DFT results

HSE03 run on siderite (iron carbonate) (R-3c, #167), no spin finished: calculated band gap = 3.22 eV
GFN1-xTB (tight binding) run on AlB3N4 (Pmm2, #25) (remark: doubtful: it relaxed to a cell whose proportions differ from the given one's by over 8%) finished: hole mass (harmonic mean over directions) = 1.355 m_e
PBE run on scandium indium nitride (Sc5InN6) (Cmmm, #65), +3% shear strain between [100] and [001] finished: mean distance to the nearest neighbour = 2.244 Å, shortest distance from In to its first shell of neighbours = 2.276 Å, longest distance from In to its first shell of neighbours = 2.358 Å
PET-OMAD-S (machine-learned potential) run on GaAlAsP (I212121) finished: bulk modulus = 74 GPa